First-principles data

BaSc2Si3O10 (P21/m), Ba on Sc's site | r²SCAN with HSE06 band edges (remark: further charges may be stable) | unpaired electrons (charge 0): 1 | unpaired electrons (charge -1): 0.00
Aurivillius-phase calcium bismuth tantalate (Cmc21), bismuth on the calcium site | HSE06 (remark: further charges may be stable) | transition level above valence band (+1/0): 4.25 eV | transition level below conduction band (+1/0): 0.00 eV
α-Mg3Bi2 (P-3m1), interstitial Li | r²SCAN+rVV10 with HSE06 band edges | transition level above valence band (+1/0): 0.24 eV | transition level below conduction band (+1/0): 0.00 eV
CaSnO2S (P4mm), (100) surface, ending in SnOS over CaO, from the bulk band edges | HSE06 | ionization energy: 7.23 eV
UO2Cl (Cmcm) | r²SCAN+rVV10 | energy of formation: -3.10 eV/atom; vs lab value: UO2Cl (phase not stated): formation enthalpy -1171.1 kJ/mol (298.15 K)
Sn3O4 (P21/c), F on O's site, site 4e at 0.23 0.68 0.5 | r²SCAN+rVV10 with HSE06 band edges | zero phonon line (hole capture at charge -1): 1.85 eV | relaxation energy (hole capture at charge -1): 1.17 eV | emission peak if radiative (hole capture at charge -1): 0.68 eV | emission width at 300 K (hole capture at charge -1): 0.61 eV
cadmium beryllium sulfide (CdBeS2) (I-42d), vanadium incorporated on the cadmium sublattice | r²SCAN with HSE06 band edges | unpaired electrons (charge +2): 1 | unpaired electrons (charge +1): 2 | unpaired electrons (charge 0): 3 | unpaired electrons (charge -1): 4
TbMn6Sn6 intermetallic (P6/mmm), (0001)-oriented surface, terminated by a half layer of Sn over Sn | r2SCAN | tensile surface stress averaged over directions: 1.6 N/m